Computed values

DFT (r2SCAN) run on ordered Ta8Al0.5Ga0.5 (space group #12) (remark: doubtful: it includes the strain energy of another functional's geometry) finished: excess enthalpy over a mechanical mixture of I4/mmm Ta8Al and I4/mmm Ta8Ga = 1.005 meV per atom